K2PdAu2 (space group Cmce), (021) surface by r²SCAN+rVV10 => surface formation energy 0.58 J/m^2
Sn3GeO8 (space group Immm) by r²SCAN => density 6.75 g/cm³, energy relative to the most stable decomposition products 34 meV per atom, atomization energy per atom 4.81 eV/atom
Pt8Ag14F (space group P2/m, #10), (001) facet by RPBE => RPBE-calculated oxygen adsorption energy ΔE_O* 2.61 eV, RPBE adsorption energy of OOH 4.35 eV, E_ads(O) − E_ads(OOH) (RPBE) -1.74 eV
Be2Ga2Al4O11 (space group C2/c, #15), (001) facet by GGA-PBEsol => ionization potential (IP) 6.99 eV
CaY8MgSi6O26 (space group P3, #143), (10-10) facet by G0W0@r²SCAN, with the vacuum from r²SCAN (remark: about 2.0 eV more on a face of like energy; a learned potential puts a cut that couldn't be used 0.33 J/m² lower) => G0W0 ionization potential 6.86 eV, EA (G0W0) -0.25 eV
Ho2Ti2O7 pyrochlore, ion: H, by: interstitial, directions: 3 by HSE06 (on a learned potential's structures, which DFT didn't relax again where its forces were small, with any size correction from that potential's own relaxations, and in HSE06's lattice) => HSE06 3D percolation barrier for interstitial H migration 0.45 eV
wurtzite GaN (space group P63mc, #186) by r²SCAN => E_form -0.65 eV/atom [experiment: formation enthalpy -0.85 eV/atom]
Hf6N2Po (space group C2221, #20) by r²SCAN => mean atomic volume 18.0 Å³/atom